When γ-InSe is calculated with vdW-DF-C09, the volume is 29 Å³ per atom.